DFT results

crystal  method  remark  thermochemical threshold energy at 0 K [eV]
gas-phase ion-pair formation e⁻ + Mo(NtBu)(NMe2)2 → Mo(NtBu)(NMe2)⁺ + NMe2⁻ + e⁻  PBE0-D3(BJ)//ωB97X-D3(BJ)  not checked against measurements; a ground state's spin is unsure  8.68